Simulation summary

compound, space group, method, remark, formation energy [eV/atom]
BaSrRuSnO6, "I-4, tetragonal", r2SCAN, doubtful: it includes the strain energy of another functional's geometry, -2.2
In2Ga2Al2Sb5As, Pm, r2SCAN, -, -0.2
La2Pt3AuSn2Si2, C2, PET-OMat-S (machine-learned potential), -, -0.8
ScTaO4, "Pc, monoclinic", r2SCAN, doubtful: it includes the strain energy of another functional's geometry, -3.4